DFT results

Compound & Symmetry & experiment & Theory & Formation energy [eV/atom] \\
\hline
silver iodide AgI & Cmcm, orthorhombic & AgI (phase not stated): formation enthalpy = -62.38 kJ/mol, or -0.3233 eV/atom (298 K) & r²SCAN+rVV10 & -0.20 \\
CsLiPb2 & R-3m & - & r²SCAN & -0.35 \\
potassium lead oxide K2PbO2 & P-1, triclinic & - & r²SCAN+rVV10 & -1.44 \\
strontium gallium nitride SrGa2N2 & R-3m, rhombohedral & - & r²SCAN & -0.58 \\
zirconium aluminum silicide ZrAl2Si & I4/mmm, tetragonal & - & r²SCAN & -0.47 \\
barium silver oxide BaAgO2 & P4_2/mmc, tetragonal & - & r²SCAN & -1.57 \\
intermetallic NdPdTl & P-62m, hexagonal & - & r²SCAN & -0.72 \\
double perovskite WZnCa2O6 & - & - & r²SCAN & -2.71 \\
SrNiIn4 & Cmcm & - & r²SCAN+rVV10 & -0.40 \\
RbBiS2 & P21/c & - & r²SCAN+rVV10 & -0.86 \\
MgBF5 & Cmc2_1, orthorhombic & - & r²SCAN+rVV10 & -3.39 \\
thorium arsenide ThAs2 & I4/mmm, tetragonal & - & r²SCAN+rVV10 & -1.21 \\